Computed values

Formula & Space group & System & Theory & Remark & Result \\
\hline
orthorhombic MgO4Sn2Zn & Cmmm, orthorhombic & - & r2SCAN+rVV10 & doubtful: it includes the strain energy of another functional's geometry & E_form -1.36 eV/atom \\
monoclinic CHf4N3 & C2/m, monoclinic & - & DFT (r2SCAN) & - & V/N 11.7 Å³/atom \\
rhombohedral LiNaNb2O6 & R3, rhombohedral & N dopant on an O site (site 1 of 2), 1 in 24 & DFT-PBEsol & - & total spin magnetic moment of the cell 1 Bohr magnetons; largest local spin magnetic moment μ_spin 0.557 Bohr magnetons \\
(110) tetragonal Ag3Br2I surface & I4/mmm, tetragonal & 5.8 Å film & PET-MAD-S 1.6 (machine-learned potential) & - & surface formation energy 0.13 J m-2 \\
Ag2AlGaSe4 & I-4 & neutral Se vacancy, 40-atom cell, from the pure elements & DFT (r2SCAN) & - & formation energy E_f 3.05 eV \\
(100) tetragonal CuNi3 surface & I4/mmm, tetragonal & 7.1 Å film & DFT-PBE & - & average nearest-neighbor distance 2.449 Å; separation of the film's two opposite outermost atomic planes 5.427 Å; shortest nearest-neighbor distance 2.431 Å \\
(110) zinc-blende CSi surface & - & 9.3 Å film, hydrogen-capped & DFT-PBE & - & γ (relative to bulk and molecular H2) -0.081 J m-2 \\
(11-20) trigonal CdMgO3Zn surface & P3m1, trigonal & 8.4 Å film & DFT-PBE & - & IP 5.45 eV \\